Computed values

Crystal	System	Method	Remark	Result
amorphous In-Ga-Zn-O (In:Ga:Zn = 5:1:3)	O atom (bonded to 3 In; to 4 In without the defect; 2.99 Å from the defect) at interstitial H (charge -1; as a hydroxyl; nearest metals Ga at 2.4 Å, Ga at 2.6 Å, Zn at 2.6 Å, In at 2.7 Å and In at 2.8 Å)	DFT (r2SCAN)	such values missed their lab check; a learned potential made the glass; it may ionize in a larger cell; metals trap two of the electrons, and in HSE06 such forms are almost never as stable as charge +1; includes a lasting rearrangement of the glass	¹⁷O quadrupolar coupling constant C_Q 6.09 MHz; EFG asymmetry parameter η 0.18
amorphous In-Ga-Zn-O (In:Ga:Zn = 2:3:1)	O atom (neighbours Zn at 1.97 Å (which has 4 O), In at 2.13 Å (5 O), In at 2.25 Å (6 O), In at 2.49 Å (4 O); 2.1 Å from the defect) at an O vacancy (charge +1; the missing O was bonded to 2 In and 1 Ga; nearest metals In at 1.7 Å, Ga at 1.8 Å, In at 2.5 Å, Ga at 2.9 Å and Zn at 3.0 Å)	HSE06 on r2SCAN geometries	not checked against measurements; a learned potential made the glass; this form is never the stable one in HSE06	one-third of the trace of the ¹⁷O hyperfine tensor -85.0 MHz; smallest-magnitude principal value of the ¹⁷O hyperfine tensor -72.0 MHz; ¹⁷O hyperfine tensor eigenvalue of second-largest magnitude -72.0 MHz; principal ¹⁷O HFCC (largest in magnitude) -112 MHz
anatase TiO2	S at the O position, best-case growth conditions for incorporation, μ_S = -0.67 eV and μ_O = -3.44 eV with the elemental standard states as zero	r2SCAN with HSE06 band edges	an unsure finite-size correction; not checked against measurements	defect formation energy at the valence band maximum (q = +6) -12.10 eV
clean Ru(0001)	reaction HfCp2Me2 → Hf(C5H5)Me2* + C5H5* (HfCp2Me2 = bis(cyclopentadienyl)dimethylhafnium), 1.01 nm² slab cell, gas phase at 10 Pa	transition-state theory on optB88-vdW//r2SCAN+rVV10	r2SCAN+rVV10 missed its lab check on sticking probabilities; a higher saddle may lie on the way	log10 of the first-order rate constant for reaction of the adsorbed species, in s⁻¹, at 250 °C 12.7; decadic logarithm of the reverse reaction rate constant, k in s⁻¹, at 250 °C -3.0; log10 of the reactive sticking coefficient at 250 °C 0.0
amorphous form of Ga2O3	O atom (bonded to 3 Ga; 3.19 Å from the defect) at interstitial H (charge +1; as a hydroxyl; nearest metals Ga at 2.4 Å, Ga at 2.5 Å, Ga at 3.0 Å, Ga at 3.3 Å and Ga at 3.4 Å)	HSE06 on r2SCAN geometries	such values missed their lab check; a learned potential made the glass	¹⁷O quadrupolar coupling constant C_Q 5.67 MHz
silicon-doped wurtzite GaN (18.8% of the cation sites) with 6.25% compensating cation vacancies	0 GPa, Ga36Si9N48 quasirandom supercell, single configuration	r2SCAN+rVV10	-	cell volume per cation 21.61 Å^3; axial ratio 1.631; ū (cell-averaged internal parameter) 0.3770
gas-phase dissociative ionization e⁻ + Sn(CH2SiMe3)Cl3 → SnCl3 + CH2SiMe3⁺ (rearranged) + 2 e⁻	-	r2SCAN-D4//ωB97X-D3(BJ)	not checked against measurements	reaction threshold energy from thermochemistry at 0 K 9.26 eV
amorphous Al2O3 with 7.2 OH per nm²	reaction O-H* + Hf(MeCp)2Me(OMe) → O-Hf(MeCp)2(OMe)* + CH4 (Hf(MeCp)2Me(OMe) = methoxo(methyl)bis(methylcyclopentadienyl)hafnium), 2.22 nm² cell	optB88-vdW//r2SCAN+rVV10	r2SCAN+rVV10 missed its lab check on barriers; one patch of a glass that a learned potential made; the slab has a lower form	apparent activation energy relative to the separated reactants -0.88 eV